DFT results

compound	system	functional	remark	result
amorphous InGaZnO4 (cooled at 270 K/ps)	O atom (bonded to 1 In, 2 Ga and 1 Zn; 2.69 Å from the defect) at interstitial H (charge -1; as a hydroxyl; nearest metals Ga at 2.5 Å, Ga at 2.6 Å, Zn at 2.6 Å, In at 2.7 Å and Ga at 2.8 Å)	DFT (r2SCAN)	not checked against measurements; a learned potential made the glass; it may ionize in a larger cell; metals trap two of the electrons, and in HSE06 such forms are almost never as stable as charge +1; includes a lasting rearrangement of the glass; without the cell's charged background, about 0.2 eV higher per unit of positive charge; with the core hole its sign may differ	initial-state O 1s core-level binding energy shift relative to the O average in the defect-free film 0.33 eV; initial-state ΔBE(O 1s) vs. the same atom without the defect 0.00 eV
C14 Laves phase Mg2Cu3Si	(10-10) surface orientation, in-plane transport direction orthogonal to [-12-10], no grain boundaries, purely diffuse surface scattering	r²SCAN + a Boltzmann size-effect model	not checked against measurements; its bulk resistivity comes from a calculation that missed its lab check	film resistivity ρ at t = 5 nm, T = 295 K 10.3 micro-ohm cm; film resistivity ρ at t = 10 nm, T = 295 K 7.54 micro-ohm cm; film resistivity ρ at t = 20 nm, T = 295 K 5.99 micro-ohm cm